{"formula": "gaseous Sn(NH2)4", "case": "name: tetraamidotin", "xc": "G0W0@ωB97X-D3(BJ)//ωB97X-D3(BJ)", "remark": "not checked against measurements", "binding energy of the occupied level numbered 2 from the HOMO, degenerate sets counted once [eV]": 10.2, "binding energy of the occupied level numbered 3 from the HOMO, degenerate sets counted once [eV]": 10.8, "binding energy of the occupied level numbered 4 from the HOMO, degenerate sets counted once [eV]": 12.1, "binding energy of the occupied level numbered 5 from the HOMO, degenerate sets counted once [eV]": 13.3, "binding energy of the occupied level numbered 6 from the HOMO, degenerate sets counted once [eV]": 15.9, "binding energy of the occupied level numbered 7 from the HOMO, degenerate sets counted once [eV]": 16.3}
{"formula": "beta-trisilicon tetranitride", "sg": "P63/m, hexagonal", "case": "B dopant on a Si site paired with the N vacancy (BSi–VN), N site in a shell of 3 Si, mean radius 1.73 Å, charge states 0 and -1 with net moments of 0 μB and 1 μB respectively", "xc": "DD-r²SCAN", "remark": "one charge is never the lowest (negative U); such values missed their lab check", "emission linewidth at 0 K for electron capture by the 0 charge state [eV]": 0.53, "luminescence band width at 0 K for capture of a hole by the defect with charge -1 [eV]": 0.56}
{"formula": "beta-Ga2O3", "sg": "C2/m", "case": "vanadium (V, which isn't a vacancy) on Ga's site, in its lowest form at each charge", "xc": "DD-r²SCAN", "remark": "not checked against measurements", "Ω_rel for q = +1 with E_F at the valence-band maximum [Å3]": -0.6, "defect relaxation volume in charge state +1 at E_F = E_CBM [Å3]": 6.5}
{"formula": "TiN(001)/HfO2(010)/TiN(001) heterostructure with HfO2 in the monoclinic phase", "case": "interstitial F (2.3 Å into the electrode from the electrode's outer plane; nearest its centre are F at 0.0 Å, Ti at 2.2 Å and Ti at 2.2 Å) in a stack", "xc": "PBEsol on r²SCAN geometries", "remark": "atoms' shifts narrowly missed their lab check; one small model of the interface; the stack has a lower, rebuilt form; includes a wider rearrangement of the stack; atoms move off their sites", "defect-induced Ti 2p BE shift without final-state effects (mean of 2 atoms 2.2 Å from the defect center) [eV]": -0.14, "defect-induced Ti 2p BE shift without final-state effects (mean of 2 atoms 2.3 Å from the defect center) [eV]": -0.05, "defect-induced initial-state Ti 2p core-level shift for one atom 2.4 Å from the defect center [eV]": -0.25, "defect-induced initial-state N 1s core-level shift for one atom 2.4 Å from the defect center [eV]": 0.69, "initial-state contribution to the defect-induced N 1s binding-energy shift ΔE_B of an individual atom 2.8 Å from the defect center (algebraically lower of 2 distinct shifts at that distance) [eV]": -0.04, "average initial-state N 1s BE shift due to the defect for the 2 atoms in the higher-valued of 2 groups 2.8 Å from its center [eV]": 0.07}
{"formula": "amorphous gallium-zinc oxide (1:2 Ga:Zn)", "case": "O atom (bonded to 2 Ga and 1 Zn at 1.83 to 2.04 Å), quenched, defect-free, sample ID 4", "xc": "r²SCAN with semicore states", "remark": "such values missed their lab check; a learned potential made the glass; the sign means little, as η is near 1", "¹⁷O quadrupolar coupling constant C_Q [MHz]": -4.49}
{"formula": "GaAs(110) with one OH on each surface Ga atom and one H on each surface As atom", "case": "surface O atom (bonded to Ga, and to In of the adsorbate; level with the adsorbate-free surface's top heavy atom) beside the adsorbed product of the step O-H* + InMe3 → O-InMe2* + CH4, adsorbate coverage of 0.74 per nm²", "xc": "r²SCAN+rVV10", "remark": "the surface is metastable, as it has a lower form; the product may have lower forms", "O–Ga bond length [Å]": 1.76, "length of the O-In bond to the adsorbed species [Å]": 2.08}
{"formula": "hydroxyl-terminated α-Al2O3(0001) (15.3 μ-OH/nm²)", "case": "band of the bend of CH bonded to two C and Ru (mixed with the C-C stretch of CH bonded to two C and Ru; the highest in wavenumber of 5 such; 2 modes per cell) at the reacting site after the step O-H* + RuCp2 → O-Ru(C5H5)* + CpH, lateral cell size 1.4 nm²", "xc": "r²SCAN+rVV10", "remark": "such values missed their lab check in r2SCAN+rVV10; the product may have lower forms", "intensity-weighted mean harmonic frequency [cm^-1]": 1411, "ω_harm (D in place of H) [cm^-1]": 1292}
{"formula": "amorphous Hf0.5Zr0.5O2 film on amorphous SiO2", "case": "Zr atom (bonded to 5 O at 1.97 to 2.81 Å; 3.9 Å from the defect's centre; 2.3 Å into the amorphous Hf0.5Zr0.5O2 from the interface) at an O vacancy (charge -2; 5.6 Å into the amorphous Hf0.5Zr0.5O2 from the interface) in a stack", "xc": "PBEsol ΔSCF on HSE06 geometries", "remark": "atoms' shifts narrowly missed their lab check; one small model of the interface; includes a wider rearrangement of the stack", "ΔE_B(Zr 3d) relative to the same atom in the defect-free system [eV]": -1.82, "Zr 3d initial-state shift referenced to the same atom without the defect [eV]": -1.11, "final-state component of the Zr 3d CLS vs. the same atom in the defect-free cell [eV]": -0.71}
{"formula": "zinc-blende AlAs", "sg": "F-43m", "case": "In on Al's site next to a vacancy of Al, in the lowest form on its migration path", "xc": "HSE", "remark": "a rival form or path lies close; not checked against measurements", "minimum eigenvalue of the elastic dipole tensor P(q = -3), electron chemical potential at the VBM (positive for a defect that expands the host) [eV]": -1.0, "P_2 (principal elastic dipole components ordered P_1 ≤ P_2 ≤ P_3, positive = expansive), q = -3, E_F = E_VBM [eV]": -0.2, "highest principal component of the elastic dipole tensor, P_max (charge state -3, Fermi level at the valence band maximum, positive for expansion of the host) [eV]": 0.4}
{"formula": "In-Ga-Zn oxide (amorphous, 2:1:2 metal atomic ratio)", "case": "O atom (neighbours Ga at 1.93 Å (which has 4 O), Ga at 1.93 Å (4 O), Zn at 2.00 Å (4 O), Zn at 2.05 Å (2 O); 2.86 Å from the defect) at an O vacancy with one H 2.2 Å away (charge -1; as H on metal; the missing O was bonded to 2 In and 1 Zn; the metals nearest to the vacant site are Zn at 1.7 Å, In at 2.0 Å, In at 2.4 Å, Zn at 2.9 Å and Ga at 3.5 Å)", "xc": "LAK ΔSCF on r²SCAN geometries", "remark": "not checked against measurements; a learned potential made the glass; metals trap two of the electrons, and in HSE06 such forms are almost never as stable as charge +1; without the cell's charged background, about 0.2 eV higher per unit of positive charge", "O 1s core-level binding energy shift relative to the O average in the defect-free film [eV]": 1.06}
{"formula": "yttrium and molybdenum co-doped tetragonal-phase Hf0.5Zr0.5O2 (P42/nmc), at 12.5% and 6.25% of cation sites, respectively", "case": "unstressed, disorder represented by a single Hf13Zr13Y4Mo2O64 quasirandom cell", "xc": "GGA-PBEsol", "remark": "the same calculation in r2SCAN+rVV10 missed its lab check; the tetragonal cell is distorted, and is tetragonal only on average", "direction-averaged clamped-strain static permittivity": 34.2, "smallest principal component of the clamped static dielectric tensor": 25.2, "intermediate principal low-frequency dielectric constant at constant strain, ionic plus electronic": 36.4, "largest principal static ε_r at constant strain": 41.0}
{"formula": "ruthenium oxide", "sg": "P42/mnm, tetragonal", "case": "N bound to the O vacancy, N neighboring 3 Ru, incl. O vacancy formation, μ_N from N2(g), μ_O from pure O", "xc": "r²SCAN", "remark": "not checked against measurements; run without spin, though r2SCAN would give the crystal moments", "solution energy without ZPE correction [eV]": 2.48, "ZPE-corrected solution energy [eV]": 2.51}
{"formula": "encounter complex of the gas-phase protolysis Ti(N(CH3)2)4 + H2O2 → Ti(N(CH3)2)3(OOH) + HN(CH3)2", "case": "singlet state", "xc": "r²SCAN-D4//ωB97X-D3(BJ)", "remark": "not checked against measurements", "enthalpy at 298 K with respect to the infinitely separated reactants [kJ/mol]": -38.0}
{"formula": "gaseous Co(CO)(NO)(py)⁺", "case": "doublet, cation of: carbonyl(nitrosyl)(pyridine)cobalt", "xc": "ωB97X-D3(BJ)", "Hirshfeld spin population on the nitrosyl ligand": -0.91, "Hirshfeld spin population on the pyridine ligand": 0.04}
{"formula": "a single Pb adatom on monolayer h-BN", "xc": "transition-state theory on r²SCAN+rVV10", "remark": "this method missed its lab check on barriers; only a scale, as the barrier is under 3 kT", "per-path rate constant for hopping in the lowest-barrier direction at 400 °C [s⁻¹]": 1.1e+11}
{"formula": "amorphous gallium-zinc oxide (1:1 Ga:Zn)", "case": "Zn atom (neighbours O at 1.92, 2.02 and 2.19 Å; nearest metal Zn at 2.78 Å; 2.73 Å from the defect) with the most spin in its sphere at an O vacancy holding one H (charge 0; as H on metal; the missing O was bonded to 1 Ga and 3 Zn; nearest metals Zn at 1.7 Å, Zn at 2.0 Å, Ga at 2.2 Å, Zn at 2.7 Å and Zn at 3.0 Å)", "xc": "LAK on r²SCAN geometries", "remark": "not checked against measurements; a learned potential made the glass; it may ionize in a larger cell; the isotropic part lacks core polarization; this form is never the stable one in HSE06", "isotropic part of the ⁶⁷Zn hyperfine interaction [MHz]": 388, "principal ⁶⁷Zn hyperfine coupling constant of smallest magnitude [MHz]": 377, "intermediate-magnitude ⁶⁷Zn A-tensor principal component [MHz]": 380, "principal ⁶⁷Zn hyperfine coupling constant of largest magnitude [MHz]": 408}
{"formula": "interstitial H in a non-crystalline In-Sn-Zn mixed oxide (In:Sn:Zn = 1:1:1 by moles of metal)", "case": "simulation cell of 150 atoms, sample ID 5", "xc": "r²SCAN + transition-state theory", "remark": "a learned potential made the glass; the activation energy is too high, to judge by measurements on In-Ga-Zn oxides", "activation energy of the defect's diffusivity at charge +1, 100 to 400 °C [eV]": 1.29, "log10 of the frequency factor D_0 for diffusion in cm²/s, charge +1, 100–400 °C": -1.3}
{"formula": "outward diffusion of O at the Si-terminated hexagonal MoSi2(10-11) surface", "case": "O coverage 5.6 atoms/nm² (4 per cell), most weakly bound atom moving from its most stable subsurface site (depth ≤ 2.15 Å) to its most stable surface site, the rest staying adsorbed", "xc": "RPBE on rescaled rev-vdW-DF2 geometries", "remark": "not checked against measurements; the saddle leads to a state with a displaced host atom; not the effective barrier, as the route passes a lower minimum that would trap the atom", "E_TS − E_IS without zero-point energy [eV]": 0.00}
{"formula": "Pd 5-atom cluster supported on TiN(111) with a complete O layer occupying the next layer of N sites", "case": "no reaction with the surface", "xc": "RPBE", "remark": "the same calculation in r2SCAN+rVV10 missed its lab check; an idealized termination", "energy of the non-flat (heaped or upright) geometry referenced to the flat-lying geometry [eV]": -1.36}
{"formula": "lead(II) selenide", "sg": "Fm-3m, cubic", "case": "(110) facet, step-cut slab, t = 17.5 Å, 2D cell 6.18 × 8.74 Å, Se atom nearest the vacuum", "xc": "r²SCAN", "partial charge from Bader analysis [e]": -0.92, "d_min(Se-Pb) [Å]": 2.862}
{"formula": "GaH2(C2H5) + SiH4 → GaH3 + SiH3CH2CH3 ligand-exchange transition state in the gas phase", "case": "singlet PES", "xc": "ωB97X-D3(BJ)", "Si-C distance (forming bond) [Å]": 2.28, "MBO of the forming Si–C bond": 0.53}
{"formula": "Si dangling bond (backed by three C) with N in place of the Si near the interface of SiO2 on the polar faces of 4H-SiC (model 2)", "case": "0.8 Å inside 4H-SiC from interface 1, SiO2/4H-SiC on the (0001) Si face", "xc": "HSE", "remark": "one site in one model", "total spin moment in charge state -2 [μ_B]": 0.00, "minimum bond length at the N atom (N–C bond), charge state -2 [Å]": 1.523, "IAO atomic charge of N for the defect in charge state -2 [e]": -0.62}
{"formula": "bare Ta(110) surface", "case": "Si atom (bonded to N and 3 C; one of 2 alike) of intact adsorbed SiMe3(NHSiMe3), adsorbate coverage of 0.81 per nm²", "xc": "PBEsol ΔSCF on r²SCAN+rVV10 geometries", "remark": "not checked against measurements", "core-level Si 2p3/2 binding-energy shift (relative to Si bonded to N and 3 C in gaseous SiMe3(NHSiMe3), after adding the adsorbate-free surface's work function) [eV]": 0.32}
{"formula": "bare Al(111)", "case": "ordered monolayer of the sulfonic acid C10H5F17O3S (R-SO3H → RSO3* + ½ H2, R = 1H,1H,2H,2H-perfluorodecyl)", "xc": "rev-vdW-DF2", "remark": "not checked against measurements; a thicker slab binds a little more weakly; a small difference, which magnifies errors", "differential reaction energy per molecule from 2.42 to 2.90 molecules/nm² (negative = favorable) [eV]": -3.0, "differential reaction energy per molecule from 2.90 to 3.63 molecules/nm² (negative = favorable) [eV]": -3.4}
{"formula": "reaction Ni(dmap)2* → Ni(CH3N(CH3)CH2C(CH3)O)(dmap)* + H* on Al/Ni-terminated NiAl(110) precovered with 1.2 dmap per nm²", "case": "1.64 nm² cell, dmap: 1-dimethylamino-2-propoxide", "xc": "harmonic transition-state theory on optB88-vdW//rev-vdW-DF2", "remark": "the same calculation in rev-vdW-DF2 missed its lab check on clean surfaces' barriers; the layer has a lower arrangement that the search missed; the search may have missed a lower arrangement of the layer; may be too fast, as any rise to the separated fragments isn't counted", "decadic logarithm of the forward rate coefficient in s⁻¹ at 200 °C": 0.1, "decadic logarithm of the forward rate coefficient in s⁻¹ at 300 °C": 2.5, "decadic logarithm of the forward rate coefficient in s⁻¹ at 400 °C": 4.2}
{"formula": "amorphous In-Ga-Zn oxide (In:Ga:Zn = 2:3:1)", "case": "O atom (bonded to 3 In and 1 Ga; 2.96 Å from the defect) at an O vacancy (charge 0; the missing O was bonded to 2 In and 2 Ga; nearest metals Ga at 1.6 Å, In at 1.8 Å, In at 2.5 Å, Ga at 2.8 Å and Zn at 2.9 Å)", "xc": "HSE06 on r²SCAN geometries", "remark": "such values missed their lab check; a learned potential made the glass; the sign means little, as η is near 1", "¹⁷O quadrupolar coupling constant C_Q [MHz]": 3.02}
{"formula": "wurtzite zinc(II) oxide", "sg": "P63mc, hexagonal", "case": "Mg dopant on a Zn site paired with a Sn dopant on a Zn site (MgZn–SnZn), net charge +1, electron spin 1/2, roughly Cs local symmetry", "xc": "HSE", "remark": "probably depends on the cell's size", "spin population summed over all Mg atoms [electrons]": 0.01, "spin population summed over all O atoms [electrons]": 0.58, "spin population summed over all Sn atoms [electrons]": 0.19, "spin population summed over all Zn atoms [electrons]": 0.23}
{"formula": "ordered Hf0.5Zr0.5O2", "sg": "Pc, monoclinic", "case": "Mg dopant on a Hf site paired with a Ti dopant on a Hf site (MgHf–TiHf), polar orthorhombic phase, Hf and Zr in alternate (001) planes, charge -1, spin 1/2, about C1 symmetry, nucleus: O with 1 Mg at 2.10 Å, 1 Hf at 2.28 Å and 1 Zr at 2.29 Å, with the most spin", "xc": "PBEsol on HSE06 geometries", "remark": "this charge is never the stable one", "isotropic ¹⁷O hyperfine constant A_iso [MHz]": -25.0, "anisotropic part b of the ¹⁷O hyperfine interaction (A∥ = a_iso + 2b) [MHz]": -93.7, "¹⁷O NQCC [MHz]": -10.0, "site spin magnetisation (Voronoi-cell integration) [electrons]": 0.641}
{"formula": "MoO(OH)Br2* + H* → MoOBr2* + H2O* on Si-terminated Mo5Si3(110)", "xc": "harmonic transition-state theory on rev-vdW-DF2", "remark": "this method missed its lab check on barriers; only an estimate, as no saddle converged", "log10 of the forward rate constant in s⁻¹ at 200 °C, per site at unit coverages": -4.9, "log10 of the forward rate constant in s⁻¹ at 300 °C, per site at unit coverages": -1.6, "log10 of the forward rate constant in s⁻¹ at 400 °C, per site at unit coverages": 0.7, "log10 of the site-normalized backward rate constant in s⁻¹ at unit coverages, 300 °C": 6.0}
{"formula": "H-passivated Si(110) (one H per top Si atom) in which 2.4 H/nm² have been swapped for I", "case": "reaction H(surface) + 1/2 I2(g) → I(surface) + 1/2 H2(g), lateral cell area of 1.25 nm²", "xc": "rev-vdW-DF2//r²SCAN+rVV10", "remark": "r2SCAN+rVV10 missed its lab check on metals", "avg. reaction energy, zero to current coverage [eV]": -0.89}
{"formula": "gaseous NH", "case": "name: imidogen", "xc": "G0W0@ωB97X-D3(BJ)//ωB97X-D3(BJ)", "remark": "not checked against measurements", "binding energy of the occupied level numbered 1 from the HOMO, degenerate sets counted once [eV]": 13.5, "binding energy of the occupied level numbered 2 from the HOMO, degenerate sets counted once [eV]": 13.7, "binding energy of the occupied level numbered 3 from the HOMO, degenerate sets counted once [eV]": 15.4, "binding energy of the occupied level numbered 4 from the HOMO, degenerate sets counted once [eV]": 24.5, "binding energy of the occupied level numbered 5 from the HOMO, degenerate sets counted once [eV]": 28.1}
{"formula": "bare GaN(10-10)", "case": "ordered monolayer of the phosphonic acid C7H9O3P (R-PO(OH)2 → RPO3H* + H*, R = benzyl, H* on a surface anion), 3.04 molecules per nm², 1 per cell", "xc": "rev-vdW-DF2", "remark": "this kind of calculation missed its lab check; protons moved, so the layer isn't quite the equation's product", "ML thickness (top atom of uncoated substrate to top atom of film, leaving out H) [Å]": 6.4}